Calculated properties

[PET-OMat-S (machine-learned potential)] B7P3As2Sb2 (R3m): min. optical phonon freq. at Γ (imag. as negative) = 66.24 cm⁻¹, average κL at 300 K = 128.2 W/m-K, κL (⊥ c, 300 K) = 168.2 W/m-K, c-axis lattice thermal conductivity at 300 K = 48.11 W/m-K, orientation-averaged phonon thermal conductivity at 300 K for isotopically pure material = 143.2 W/m-K
[PBEsol] Pb2H2O2ClBr (P3m1): min. optical phonon freq. at Γ (imag. as negative) = 29.47 cm⁻¹, mean clamped-ion dielectric constant = 4.792, directionally averaged long-wavelength refractive index = 2.189, birefringence n∥ − n⊥ relative to the optic axis = 0.095
[r2SCAN] cubic calcium metagermanate perovskite: min. optical phonon freq. at Γ (imag. as negative) = 134.5 cm⁻¹
[PET-OMat-S (machine-learned potential)] WC-type tantalum carbide (P-6m2), shear strain of +3.38% between the [11-20] and [1-100] directions: min. optical phonon freq. at Γ (imag. as negative) = 411.1 cm⁻¹